{"formula": "YNi2", "sg": "Fd-3m", "xc": "r2SCAN, for the best-conducting or the mean polarisation", "energy of the first plasmon for the polarisation of highest conductivity or averaged over polarisations [eV]": 13.00}
{"formula": "ZnIn2ZrS5", "sg": "P3m1", "xc": "HSE06", "calculated E_g (direct) [eV]": 1.10}
{"formula": "monoclinic CrSb₂S₄I", "sg": "C2/m", "xc": "r2SCAN+rVV10", "energy separation between the highest and second-highest valence bands at the VBM k-point [eV]": 0.09, "smallest splitting between the lowest and next conduction bands near the conduction band minimum [eV]": 0.20, "smallest energy separation to the next band among states near the valence band maximum [eV]": 0.01}
{"formula": "Li6O2(O2)", "sg": "P31", "xc": "r2SCAN", "mass per unit volume [g/cm^3]": 2.03, "cohesive energy per atom [eV atom⁻¹]": 3.80}